Compound; Symmetry; Case; Method; Remark; Result; expt.
Fe4 Mn1 Ni15; P4/mmm; Cu-for-Fe substitution (Cu_Fe) (site 2 of 2), dopant: Cu, 12.5%; r2SCAN; -; "lattice constant a 3.522 Å; lattice constant c 17.56 Å; mean distance from the doped site to its 12 nearest neighbours 2.488 Å; change in volume per atom -0.141 %"; -
silver gallium telluride (AgGaTe2); P2_1/c; -; HSE06; -; "lattice constant a 8.394 Å; lattice constant b 8.427 Å; lattice constant c 7.573 Å; density 5.889 g/cm³; mean distance to the nearest neighbour 2.678 Å; β of the conventional cell 114.3 °"; AgGaTe2 (chalcopyrite, I-42d): density = 6.05 g/cm³ (X-ray)
cadmium germanium phosphide chalcopyrite; -; Rh-for-Cd substitution (Rh_Cd), 1 out of 8; r2SCAN; -; "lattice constant a 5.734 Å; lattice constant c 10.71 Å; mean distance from the doped site to its 4 nearest neighbours 2.298 Å; change in volume per atom -2.056 %"; -
Mg1 Pb2 S2 Se2 Sn1; P2_1/m; -; PBEsol; -; "lattice constant a 7.162 Å; lattice constant b 4.091 Å; lattice constant c 13.65 Å; density 6.585 g/cm³; mean distance to the nearest neighbour 2.779 Å; β of the conventional cell 100.5 °"; -
Cu3 In1; I4/mmm; Au-for-Cu substitution (Au_Cu) (site 2 of 2), 1 out of 24; r2SCAN; -; "lattice constant a 3.850 Å; lattice constant c 7.574 Å; mean distance from the doped site to its 12 nearest neighbours 2.765 Å; change in volume per atom 1.557 %"; -
C7 Nb10; C2/m; -; PBEsol; -; "lattice constant a 5.425 Å; lattice constant b 15.53 Å; lattice constant c 5.439 Å; density 7.793 g/cm³; mean distance to the nearest neighbour 2.139 Å; β of the conventional cell 109.6 °"; -
chalcopyrite silver indium selenide; -; Ga-for-In substitution (Ga_In), 1 out of 10; r2SCAN; -; "lattice constant a 6.136 Å; lattice constant c 11.79 Å; mean distance from the doped site to its 4 nearest neighbours 2.432 Å; change in volume per atom -1.202 %"; -
NiGaAlO4; Imma; Sn substituting for Ga, 1 in 4; r2SCAN; not the ground state; "lattice constant a 5.792 Å; lattice constant b 5.834 Å; lattice constant c 8.291 Å; mean distance from the doped site to its 4 nearest neighbours 2.050 Å; change in volume per atom 3.923 %"; -
AgInSn; F-43m; -; r2SCAN; -; lattice constant a 6.668 Å; -
Mo1 Nb1 W2; Immm; -; r2SCAN; -; "lattice constant a 3.187 Å; lattice constant b 4.498 Å; lattice constant c 9.082 Å; density 14.20 g/cm³; mean distance to the nearest neighbour 2.751 Å; mean distance from Mo to its 8 nearest neighbours 2.752 Å"; -
Ga1 Ir1 O6 Sr2; C2/m; -; r2SCAN; -; "lattice constant a 9.561 Å; lattice constant b 5.508 Å; lattice constant c 5.571 Å"; -
TaCo2Al; Fm-3m; W substituting for Al, 1 in 8; r2SCAN; -; "lattice constant a 5.946 Å; mean distance from the doped site to its 8 nearest neighbours 2.581 Å; change in volume per atom 1.281 %"; -
Te4 Zr5; I4/m; Re-for-Zr substitution (Re_Zr) (12-fold site), 1 out of 15; r2SCAN; -; "lattice constant a 10.80 Å; lattice constant c 3.864 Å; mean distance from the doped site to its 12 nearest neighbours 3.067 Å; change in volume per atom -1.497 %"; -
Hf1 Si6 Ta1 V1; P2; As-for-Si substitution (As_Si) (next to 1 Hf, 5 Si, 1 Ta and 3 V), 1 out of 24; r2SCAN; -; "lattice constant a 4.736 Å; lattice constant b 6.557 Å; lattice constant c 4.788 Å; mean distance from the doped site to its 10 nearest neighbours 2.718 Å; change in volume per atom 0.479 %"; -
As1 Cu3 Se4; P-43m; P-for-Se substitution (P_Se), dopant: P, 6.25%; r2SCAN; -; "lattice constant a 5.534 Å; mean distance from the doped site to its 4 nearest neighbours 2.247 Å; change in volume per atom -1.250 %"; -
Al1 Ca1 Ga1 S4; Cmcm; -; PBEsol; -; "lattice constant a 7.478 Å; lattice constant b 11.27 Å; lattice constant c 7.431 Å"; -
In3Se4; #166; erbium substitutional on indium (6-fold site), 1-in-12 replacement; rVV10; -; "lattice constant a 4.110 Å; lattice constant c 38.36 Å; mean distance from the doped site to its 6 nearest neighbours 2.922 Å; change in volume per atom 1.045 %"; -
Mg3Pt12Ag; P4/mmm; Zn substituting for Mg (site 1 of 2), 1 in 6; r2SCAN; -; "lattice constant a 3.945 Å; lattice constant c 15.67 Å; mean distance from the doped site to its 12 nearest neighbours 2.762 Å; change in volume per atom -0.324 %"; -
C4 Hf3 Mo3 Nb2; P3m1; W-for-Mo substitution (W_Mo) (site 2 of 3), 1 out of 12; r2SCAN; -; "lattice constant a 3.131 Å; lattice constant c 19.96 Å; mean distance from the doped site to its 6 nearest neighbours 2.198 Å; change in volume per atom 0.018 %"; -
Ca4 Sn1 Te5; I4/mmm; -; r2SCAN; -; "lattice constant a 4.511 Å; lattice constant c 32.07 Å; density 4.668 g/cm³; mean distance to the nearest neighbour 3.189 Å; mean distance from Sn to its 6 nearest neighbours 3.197 Å"; -
HfSi2; C2/c; Sn substituting for Si (next to 4 Hf and 4 Si), 1 in 20; r2SCAN; -; "lattice constant a 3.685 Å; lattice constant b 14.67 Å; lattice constant c 3.662 Å; mean distance from the doped site to its 8 nearest neighbours 2.789 Å; change in volume per atom 1.861 %"; -
SrAlSiN3; P21; -; r2SCAN; -; "lattice constant a 5.691 Å; lattice constant b 5.159 Å; lattice constant c 5.726 Å"; -
La2 N3 Ru1; Immm; -; r2SCAN; -; "lattice constant a 3.679 Å; lattice constant b 3.801 Å; lattice constant c 13.22 Å"; -
In4P2AsSb; P3m1; Zn substituting for In (next to 3 P and 1 Sb), 1 in 16; r2SCAN; -; "lattice constant a 4.265 Å; lattice constant c 14.27 Å; mean distance from the doped site to its 4 nearest neighbours 2.517 Å; change in volume per atom -2.025 %"; -